Mg2AgInSe4 in Cm, (010) surface, 4.3 Å film by HISS -> calculated band gap 3.18 eV
orthorhombic Zr5In3 in #69, (110) face, 10.2 Å film by PBEsol -> calculated band gap 0.00 eV
monoclinic MgHgZnTe3 in #8, (010) face, 6.7 Å film by HSEsol -> calculated band gap 2.33 eV
Se4TeO in C2 by HSE06 -> calculated band gap 1.20 eV
tetragonal NiAu in #129, (110) face, 8.0 Å film by r²SCAN -> calculated band gap 0.00 eV
monoclinic AgPbAsS3 in #14, (001) face, 10.8 Å film by HSE12 -> calculated band gap 2.70 eV
tetragonal MgNb2Ir2 in #127, (100) face, 3.8 Å film by HSEsol -> calculated band gap 0.00 eV
rhombohedral Mg3N2 in #167 by LDA -> calculated band gap 1.35 eV [lab value: Mg3N2 (anti-bixbyite, Ia-3): band gap 2.8 eV]
tetragonal Mn2AlSi in #123, (110) face, 6.1 Å film by HISS -> calculated band gap 0.00 eV
MgNi2In4 in R-3m, (11-20) surface, 10.7 Å film by HSE06 -> calculated band gap 0.00 eV
tetragonal LaAgGa2Al in #119, (100) face, 6.4 Å film by PBEsol -> calculated band gap 0.00 eV
BaRh2GaAs in I4mm, (100) surface, 8.4 Å film by HISS -> calculated band gap 0.00 eV
monoclinic MgBeSi2As2P2 in #5 by HSE03 -> calculated band gap 1.54 eV
rhombohedral Pt3B2 in #167, (10-10) face, 5.1 Å film by r²SCAN -> calculated band gap 0.00 eV
Pd8Te, (110) film, about 12 Å thick by HSE06 -> calculated band gap 0.00 eV
cubic In3Ga in #221 by PBEsol -> calculated band gap 0.00 eV
cubic RuRhZnSn in #216 by r²SCAN -> calculated band gap 0.00 eV
rhombohedral LiCrSe2 in #166, (11-20) face, 14.6 Å film by HISS -> calculated band gap 1.00 eV
tetragonal Sc2Ge in #129, (001) face, 14.8 Å film by r2SCAN+rVV10 -> calculated band gap 0.00 eV
monoclinic VSnPtSe6 in #8 by HSE06+D3(BJ) -> calculated band gap 0.00 eV
AuCu in Pm-3m, (110) surface, 4.3 Å film by WC -> calculated band gap 0.00 eV
CsCu2Cl2I in P21/m, (100) surface, 7.1 Å film by GAM -> calculated band gap 2.19 eV
monoclinic Hf3PtSe8 in #12, 2D sheet, 2 layers by r2SCAN+D3(BJ) -> calculated band gap 0.70 eV
tetragonal Cs2UI5Br in #107 by PBEsol (remark: doubtful: the gap is so narrow that the bands may be crossed or inverted) -> calculated band gap 0.02 eV